DFT results

gaseous SiF4(NH3), name: amminetetrafluorosilicon by ωB97X-D3(BJ) → Si Hirshfeld charge 0.55 e, minimum Hirshfeld charge on a single F atom -0.24 e, highest Hirshfeld charge on any F atom -0.21 e, Hirshfeld ligand charge q(NH₃) 0.32 e
(2×1)-reconstructed Ge(100) surface with each dimer atom capped by a single H, band of the rock of CH3 bonded to C (mixed with the skeletal bend at N bonded to two C and Hf; skeletal bend at Hf bonded to Ge and three N; the 4th highest in wavenumber of 4 such; 2 modes per cell) at the reacting site after the step Ge-H* + Hf(NEtMe)4 → Ge-Hf(NEtMe)3* + HNEtMe, 1.3 nm² cell by rev-vdW-DF2 (remark: the product may have lower forms) → intensity-weighted average harmonic wavenumber 432 cm⁻¹
zinc-blende GeSi (space group F-43m), C on Si's site, ordered model, neutral by HSE06 hybrid DFT → radial distance R of the 4 nearest Ge atoms from C 2.11 Å, k_stretch(C–Ge) for the 4 nearest Ge atoms 5.3 eV/Å²
gas-phase dissociative ionization e⁻ + PCl2(OtBu) → PCl2 + OtBu⁺ (rearranged) + 2 e⁻ by ωB97M-V//ωB97X-D3(BJ) (remark: not checked against measurements) → thermochemical reaction threshold ΔE(0 K) 9.55 eV
methylated amorphous SiO2 (a model of SiOCH), with 2.8 Si-CH3 and 1.4 OH per nm², reaction phenol → OPh* + H* (by O-H scission, opening one of the surface's Si-O bonds), 1.45 nm² cell, gas at 10 Pa by transition-state theory on rev-vdW-DF2//r2SCAN+rVV10 (remark: this method missed its lab check on sticking probabilities; one patch of a glass that a learned potential made; the slab may have a lower form) → Arrhenius Ea of the reaction from the adsorbed state at 250 °C 1.11 eV, log10 of the first-order rate constant for reaction of the adsorbed species, in s⁻¹, at 250 °C 1.8, log10 of the reverse rate constant in s⁻¹ at 250 °C 3.8, log10 of the gross forward rate per site in s⁻¹ at 250 °C, not corrected for the reverse reaction -4.7
reaction Ti(N(CH3)2)(Cp)* → Ti(Cp)* + N(CH3)2* on Al-terminated Al3Ti(110) by rev-vdW-DF2 (remark: the program warned about an electronic state) → length of the breaking Ti-N bond in the transition state 3.19 Å, ν_imag of the transition state (magnitude, slab frozen) 153 cm⁻¹, net Bader charge of the adsorbate at the transition state -0.25 e, ZPE difference between transition state and initial state -0.03 eV
B substituting for Si at the tetragonal MoSi2(110)/Ti-terminated TiN(111) coincidence interface, one solute atom per 0.71 nm², matched at 4:9 surface cells, rotated by 0.1°, TiN strained by 0.9% and 0.6% by r2SCAN meta-GGA (remark: not checked against measurements; an idealized interface, with no sites tried inside the TiN) → min E_seg vs. substitutional solute in bulk MoSi2 (E_seg < 0: segregation favored) -0.96 eV
Pca2₁ HfO2 with 3.12% Y on cation sites and 1.56% F on anion sites, stress-free, one quasi-random Hf31YO63F cell, uniform polarization reversal with oxygen crossing the cation planes, through Pbcm by HSE06 on r2SCAN+rVV10 geometries (remark: not checked against measurements) → switching barrier Eb 195.3 meV per formula unit
scandium lead boride (Sc3PbB) (space group Pm-3m), r2SCAN structure by PBEsol + Boltzmann transport with a constant mean free path (remark: the same calculation in r2SCAN missed its lab check; the mean Hall coefficient's sign depends on the scattering that is assumed) → weak-field ordinary Hall coefficient at 295 K 3.65 ×10⁻¹⁰ m³/C
hydrolytic scission of the Si–C bond of SiF3–CH3, a molecular model of low-k organosilicate glass, promoted by ethylenediamine (EDA) in water, 3 further explicit waters, etchant at 1 mol/L, associative path by LC-ωPBE-D3(BJ)/SMD//B3LYP-D4 (remark: this method missed its lab check) → overall free-energy barrier ΔG‡ (25 °C, largest climb from the reactants or any earlier minimum) 141.7 kJ/mol, per-bond log10 TST rate (rate in s⁻¹) for 1 M etchant at T = 25 °C -12.0
amorphous indium-gallium oxide (2:1 In:Ga), Ga atom (bonded to 4 O; 2.87 Å from the defect) at an O vacancy holding one H (charge +1; as H on metal; the missing O was bonded to 3 In and 1 Ga; nearest metals In at 2.1 Å, Ga at 2.1 Å, In at 2.4 Å, In at 2.6 Å and In at 3.3 Å) by LAK on r2SCAN geometries (remark: such values missed their lab check; a learned potential made the glass) → ⁷¹Ga QCC (C_Q) 16.6 MHz
gas-phase ion-pair formation e⁻ + SiF3(dmp) → SiF2(dmp)⁺ + F⁻ + e⁻, dmp: 3-dimethylaminopropyl by ωB97M-V//ωB97X-D3(BJ) (remark: not checked against measurements) → thermochemical reaction threshold ΔE(0 K) 7.91 eV
amorphous InGaZnO4 (cooled at 3 K/ps), Zn atom (neighbours O at 1.96, 2.01, 2.07, 2.15 and 2.16 Å; nearest metal Ga at 2.71 Å; 2.9 Å from the defect) at interstitial H (charge +1; as a hydroxyl; nearest metals In at 2.6 Å, Zn at 2.6 Å, In at 2.6 Å, Ga at 2.7 Å and Zn at 2.9 Å) by HSE06 on r2SCAN geometries (remark: such values missed their lab check; a learned potential made the glass; includes a lasting rearrangement of the glass) → nuclear quadrupole coupling constant C_Q of ⁶⁷Zn 28.0 MHz, asymmetry parameter of the nuclear quadrupole interaction 0.28
aqueous species Fe(C3H7NO2)(OH)(H2O)4²⁺, octahedral, sextet, ligand bound by 1 carboxyl O, protonated at amine N; ligand, in any protonation state: β-alaninate by B3LYP-D4/C-PCM with no outer waters → highest vibrational wavenumber in the harmonic approximation 3820 cm⁻¹
H-terminated GaN(0001), reaction AlCH3(g) → AlCH3* (adsorption of a growth species), H on three top atoms in four, 1.05 nm² cell by rev-vdW-DF2//r2SCAN+rVV10 (remark: not checked against measurements) → adsorption energy (negative values indicate binding) -2.63 eV
bare TiN (100) substrate, surface Ti atom (bonded to 5 N, and to O of the adsorbate; 0.3 Å above the adsorbate-free surface's top heavy atom; one of 3 alike) beside the adsorbed product of the step RuO4 → RuO3* + O*, coverage 0.86 per nm² by PBEsol ΔSCF on r2SCAN+rVV10 geometries (remark: its lab check passed, but had no case like this; may be in another magnetic state; the product may have lower forms) → Ti 2p3/2 core-level shift with respect to the substrate line 0.43 eV